Calculated properties

According to r2SCAN+rVV10, Cs2InRhTe2Se2 [P2/m] has a formation energy of -0.85 eV/atom.
At the HSE06+D3 level, LuYO3 [R-3] shows a formation energy of -3.75 eV/atom.
At the r²SCAN level, Sc37Si30S7 [C2/m] shows a formation energy of -1.05 eV/atom.
According to r2SCAN+rVV10, CsLiHfSe₃ [No. 63] has a formation energy of -1.58 eV/atom.